Calculated properties

Q: What does PBEsol give for the (010) surface of CrZrTaC3 [Imm2] (4.5 Å film)?
A: The magnetic moment per atom is 0.11 Bohr magnetons per atom.

Task: estimate the LDA result for the (110) surface of MnNiSn [F-43m] (4.1 Å film).
Answer: magnetic moment per atom 1.43 Bohr magnetons per atom

Q: What does HSE06 give for Fe<sub>5</sub>Si (11-20) [P-3m1] (film 5.9 angstroms in thickness)?
A: The magnetic moment per atom is 2.32 Bohr magnetons per atom.

Task: estimate the r2SCAN result for a sheet of HfVS2Te2.
Answer: magnetic moment per atom 0.21 Bohr magnetons per atom